Zr–Bi pair (neutral atoms, isolated), lowest electronic state found, relative to the separated-atom limit by scalar-relativistic LDA (remark: not checked against measurements; lacks spin-orbit coupling, which matters here) -> pair potential V(r) at r = 1.8 Å 9.896 eV, pair potential V(r) at r = 2 Å 1.709 eV, pair potential V(r) at r = 2.2 Å -2.181 eV, pair potential V(r) at r = 2.4 Å -3.673 eV